DFT results

According to HSE06 hybrid DFT, a complex of substitutional P on the Ge site and H in an interstitial position in zincblende Si0.5Ge0.5 [F-43m, No. 216] (an ordered alloy) (remark: at or just beyond a band edge in HSE06) has a (2+/0) transition level above the valence band of -0.07 eV and a (2+/0) transition level below the conduction band of 1.17 eV.
According to HSE06 hybrid DFT, the (20-21) ordered Ge0.75Si0.25O2 surface [P3221, No. 154] (O termination above 3 O, from the bulk band edges) has an electron affinity (EA) of 4.63 eV.
According to r2SCAN meta-GGA, a neutral Bi vacancy in Bi12SnO20 [I23] (Bi-rich) has a formation energy of 5.32 eV.
According to HSE06 hybrid DFT, a complex of substitutional Ga on the Hf site and substitutional Si on the Hf site in ordered Hf0.5Zr0.5O2 [Pc, No. 7] (an ordered alloy) (remark: the host may rearrange around Ga_Hf–Si_Hf(+2); the host may rearrange around Ga_Hf(+1)) has a complex binding energy (positive means attraction) for Fermi level at the host's own trapped hole's level of 0.42 eV.
According to r²SCAN with HSE06 band edges, S vacancy in Sc2SeS2 [Immm] (remark: further charges may be stable) has a free-to-bound emission linewidth at room temperature (hole capture in charge state +1) of 0.41 eV.
According to r²SCAN+rVV10, the (011) surface of BaLaBi2S6 [P21/c] (ending in S over S) has an energy of the lowest unoccupied surface state below the CBM of 0.49 eV and an azimuthally averaged tensile surface stress of 0.3 N/m.
According to r2SCAN meta-GGA, the (0001) Co1 Ge1 Mn1 surface [P3m1, No. 156] (Ge termination above Co, Mn and Ge and, on the other side, Mn termination above Co) has an average surface energy of the two slab faces of 1.42 J/m^2 and a half the trace of the mean surface stress tensor (tensile positive) of 1.3 N/m.
At the r2SCAN meta-GGA level, the (101) Mg2 Rh1 surface [I4/mmm, No. 139] (a half layer of Rh termination above Mg) shows an electron work function of 3.64 eV.
At the HSE06 hybrid DFT level, the (100) surface of CoSO4 [Pnma] (ending in O over S and 3 O, from the bulk band edges) shows an electron affinity (EA) of 5.36 eV.
According to r2SCAN meta-GGA, a dilute Cu solute in CaMg2Au [Cmcm] (remark: it replaces Au) has a dissolution energy at saturation of 0.14 eV and a volume change ΔV of -5.1 Å³ per solute atom.
According to HSE06 hybrid DFT, vacancy-mediated O diffusion on the F sublattice in Ca1 F2 (fluorite-type, neutral charge state) (remark: this method missed its lab check) has a migration energy barrier for 3D percolation of 1.03 eV.
At the HSE06 hybrid DFT level, a Zn-site vacancy in Be1 Te2 Zn1 [Pmn21, No. 31] (remark: further charges may be stable) shows a (-/2-) double acceptor level above the valence band of 0.55 eV and a (-/2-) double acceptor level below the conduction band of 2.02 eV.